formula & space group & theory & result \\
\hline
Hf3Au2N2 & Pmmn & DFT-r2SCAN & bulk modulus B0 192 GPa \\
Be2SnGeP4 & P2221 & r²SCAN+rVV10 & magnetic moment per atom 0.00 μ_B/atom \\
(110) ZnGa2GeN4 surface & No. 121 & DD-RSH-CAM, as a correction to r²SCAN & EA (DD-RSH-CAM) 3.50 eV; DD-RSH-CAM ionization energy (IE) of the lowest-energy facet 6.94 eV \\
sodium bichromate & No. 2 & G₀W₀@r²SCAN & calculated lowest direct G₀W₀ quasiparticle gap including SOC 5.32 eV; calculated energy of the minimum direct gap above Eg in G₀W₀ with SO coupling 0.05 eV \\
MgFe5O9 & P21/c & r²SCAN+U & bulk modulus B0 194 GPa \\
Li2MgGeSe4 & No. 31 & r²SCAN+rVV10 & shear modulus μ 15 GPa; Young's modulus (Y) 39 GPa \\
W2Co & No. 136 & DFT-r2SCAN & E_form 0.14 eV per atom \\
Zr3PbC2Bi & No. 10 & DFT-r2SCAN & mass density 8.34 g cm⁻³; cohesion energy 6.09 eV per atom; density of states at the Fermi energy 0.231 per eV per atom \\